{"formula": "SnSSe", "case": "two-dimensional (2D) nanosheet", "xc": "GGA-PBE", "conduction band minimum below the vacuum level [eV]": 4.98}
{"formula": "CuBr", "case": "two-dimensional (2D) nanosheet", "xc": "vdW-DF", "conduction band minimum below the vacuum level [eV]": 3.85}
{"formula": "MoSe2", "case": "sheet", "xc": "PBE0@PBE", "conduction band minimum below the vacuum level [eV]": 3.05}
{"formula": "SnGeS₄", "case": "two-dimensional (2D) nanosheet, +2% in-plane uniaxial strain perpendicular to the shortest lattice vector", "xc": "WC", "conduction band minimum below the vacuum level [eV]": 5.98}
{"formula": "ZrSn₂S₆", "case": "two-dimensional (2D) nanosheet, isotropic in-plane strain of +1%", "xc": "GGA-PBEsol", "conduction band minimum below the vacuum level [eV]": 5.83}
{"formula": "AlAs", "case": "two-dimensional (2D) nanosheet", "xc": "GGA-PBEsol", "conduction band minimum below the vacuum level [eV]": 4.18}
{"formula": "Ga₂TeSe", "case": "two-dimensional (2D) nanosheet", "xc": "DFT-LDA", "remark": "doubtful", "conduction band minimum below the vacuum level [eV]": 4.30}
{"formula": "TiPt₂S₂Se₄", "case": "two-dimensional (2D) nanosheet, +2% uniaxial strain along the shortest lattice vector", "xc": "SCAN", "remark": "doubtful", "conduction band minimum below the vacuum level [eV]": 4.92}